Simulation summary

LiOs₂P₂ in I4/mmm was studied in r²SCAN, where its ρ equals 10.09 g/cm^3, its atomization energy per atom equals 5.38 eV per atom and its DOS(EF) equals 0.547 per eV per atom.
Within r²SCAN, F₂INaO₂ in Cmcm is found to have a ρ of 3.92 g/cm^3, a formation energy ΔEcp relative to the most competing phases of -68 meV/atom and an atomization energy per atom of 3.13 eV per atom.
Within r²SCAN, B₂Ir₈Lu₅Os₃ in P3m1 is found to have a ρ of 17.35 g/cm^3, a formation energy ΔEcp relative to the most competing phases of 73 meV/atom, an atomization energy per atom of 7.09 eV per atom and a DOS(EF) of 0.60 per eV per atom.
KPdSbSr in Ama2 was studied in r²SCAN, where its ρ equals 4.91 g/cm^3, its formation energy ΔEcp relative to the most competing phases equals 92 meV/atom and its atomization energy per atom equals 3.06 eV per atom.
CCd₂Cl₂N₂ in C2/m was studied in r²SCAN, where its ρ equals 4.71 g/cm^3, its formation energy ΔEcp relative to the most competing phases equals 32 meV/atom and its atomization energy per atom equals 3.70 eV per atom.
Ga₂GdPd in Cmcm was studied in GGA-PBE, where its ρ equals 8.76 g/cm^3, its formation energy ΔEcp relative to the most competing phases equals -26 meV/atom, its atomization energy per atom equals 3.95 eV per atom and its DOS(EF) equals 0.51 per eV per atom.
Ca₂RbTl in Fm3̄m was studied in r²SCAN, where its ρ equals 4.47 g/cm^3, its formation energy ΔEcp relative to the most competing phases equals 229 meV/atom, its atomization energy per atom equals 1.85 eV per atom and its DOS(EF) equals 0.03 per eV per atom.
Within r2SCAN+rVV10, Cd₂Cl₆InK in Fm3̄m is found to have a ρ of 3.59 g/cm^3, a formation energy ΔEcp relative to the most competing phases of 64 meV/atom and an atomization energy per atom of 2.89 eV per atom.
AlB₂Mg₂ in P6̄m2 was studied in r²SCAN, where its ρ equals 2.41 g/cm^3, its formation energy ΔEcp relative to the most competing phases equals 38 meV/atom, its atomization energy per atom equals 3.96 eV per atom and its DOS(EF) equals 0.24 per eV per atom.
CaCs₂I₆Sc in P6̄m2 was studied in r²SCAN, where its ρ equals 4.17 g/cm^3, its formation energy ΔEcp relative to the most competing phases equals 5 meV/atom and its atomization energy per atom equals 3.19 eV per atom.
BeSbTl in P6̄m2 was studied in r²SCAN, where its ρ equals 7.05 g/cm^3, its atomization energy per atom equals 2.73 eV per atom and its DOS(EF) equals 0.097 per eV per atom.
Within GGA-PBE, ScSi (scandium monosilicide) in Pm3̄m is found to have a ρ of 3.31 g/cm^3, an atomization energy per atom of 4.75 eV per atom and a DOS(EF) of 1.22 per eV per atom. In experiments on ScSi (CrB type, Cmcm), the density is 3.36 g/cm³.
FeN (iron mononitride) in P6₃mc was studied in r²SCAN, where its ρ equals 5.24 g/cm^3, its formation energy ΔEcp relative to the most competing phases equals 27 meV/atom and its atomization energy per atom equals 4.85 eV per atom.
LiMgBO3 in C2/c was studied in r²SCAN, where its ρ equals 2.65 g/cm^3.
AuBaPb in P6̄2m was studied in GGA-PBE, where its ρ equals 9.49 g/cm^3, its formation energy ΔEcp relative to the most competing phases equals 11 meV/atom, its atomization energy per atom equals 3.23 eV per atom and its DOS(EF) equals 0.52 per eV per atom.
K3P in P63/mmc was studied in GGA-PBE, where its ρ equals 1.70 g/cm^3 and its atomization energy per atom equals 1.75 eV per atom.